Within r²SCAN, ZnAl2SeS3 (space group P1) (absolute temperature 300 K) is found to have a lattice thermal conductivity along the a axis within a single 100 nm grain of 4.5 W/mK, a single-grain lattice thermal conductivity κ_l (b axis, 100 nm grain) of 4.6 W/mK and a lattice thermal conductivity along the c axis within a single 100 nm grain of 5.2 W/mK.
Within r2SCAN + spin-orbit coupling, electrons in KH2PO4 (space group P-1) is found to have a Seebeck coefficient (1e+18 cm⁻³ doping, 900 K) of -553 μV K⁻¹, a Seebeck coefficient (1e+19 cm⁻³ doping, 900 K) of -356 μV K⁻¹ and a Seebeck coefficient (1e+20 cm⁻³ doping, 900 K) of -171 μV K⁻¹.
Within r²SCAN, Ba4Nb3O10 (space group I4/mmm) is found to have a root-mean-square displacement of barium along the c axis at 298 K of 0.074 Å, a √⟨u_⊥c²⟩ of Ba at 298 K of 0.080 Å, a root-mean-square displacement of niobium along the c axis at 298 K of 0.056 Å, a √⟨u_⊥c²⟩ of Nb at 298 K of 0.053 Å, a root-mean-square displacement of oxygen along the c axis at 298 K of 0.078 Å and a √⟨u_⊥c²⟩ of O at 298 K of 0.081 Å.
Ba2MgSbAs (space group Cmc21) was studied in r2SCAN + spin-orbit coupling (remark: The undoped crystal's own electrons and holes change the coefficient by 10 μV/K or more up to 10¹⁸ per cm³ at 900 K, and the second set's often at heavier doping and lower temperature too. Those values hang on the gap, and on giving electrons and holes the same relaxation time. r2SCAN usually makes a gap too narrow. HSE06 gives these bands a gap of 1.24 eV), where its undoped electrical conductivity over relaxation time along the a axis at 600 K equals 0.00025 ×10¹⁸ per Ω m s, its undoped electrical conductivity over relaxation time along the a axis at 900 K equals 0.014 ×10¹⁸ per Ω m s, its ratio of b-axis electrical conductivity to relaxation time at 600 K without doping equals 8.4e-05 ×10¹⁸ per Ω m s, its ratio of b-axis electrical conductivity to relaxation time at 900 K without doping equals 0.0046 ×10¹⁸ per Ω m s, its c-axis electrical conductivity per relaxation time σ/τ of the undoped material at 600 K equals 9.1e-05 ×10¹⁸ per Ω m s and its c-axis electrical conductivity per relaxation time σ/τ of the undoped material at 900 K equals 0.0055 ×10¹⁸ per Ω m s.
SrAg2F8 (space group I422) was studied in r²SCAN, where its highest LO frequency of the IR-active modes equals 631 cm^-1.
K2H7P3O9 (space group P-1) was studied in r²SCAN, where its isochoric specific heat capacity (298 K) equals 0.850 J/(g K).
Li2NiW2O8 (space group P-1) (absolute temperature 300 K) was studied in r2SCAN+U, where its phonon thermal conductivity (κ_ph) equals 5.7 W/mK, its isotopically pure lattice thermal conductivity equals 5.8 W/mK, its κ_L at 100 nm grain size equals 4.1 W/mK, its phonon thermal diffusivity equals 1.9 mm²/s, its heat capacity at constant volume (C_v) equals 2.94 MJ/(m³ K) and its heat-capacity-weighted relative anharmonic linewidth (% of phonon frequency) equals 1.9.
Within r2SCAN+U, ZnMo2O4 (space group Fd-3m) (remark: In frozen waves, with the same functional and other k-points, the mode nearest to the one at 220 cm⁻¹ lies at 230, so that frequency is doubtful) is found to have a dω_max/dP of 6.2 cm-1/GPa, a Grüneisen parameter γ_i of the highest-wavenumber mode of 1.70, a lowest mode Grüneisen constant from 50 cm-1 upwards of -0.5 and a bulk modulus B of 169 GPa.